When a Zn atom (neighbours O at 1.90, 1.99, 2.01 and 2.02 Å; nearest metal In at 2.97 Å; 4.32 Å from the defect) at an O vacancy (charge +1; the missing O was bonded to 1 In and 2 Zn; nearest metals In at 1.9 Å, Zn at 2.4 Å, Zn at 2.7 Å, Ga at 3.2 Å and Ga at 3.4 Å) in amorphous InGaZnO4 of low density (4.75 g/cm³) is calculated with LAK on r2SCAN geometries (remark: a learned potential made the glass; this form is never the stable one in HSE06), the spin-up minus spin-down s-electron count in the atomic PAW sphere is 0.005 electrons, the n_p↑ − n_p↓ within the atomic PAW sphere is 0.002 electrons and the d-orbital spin population in the atom's PAW sphere is 0.001 electrons.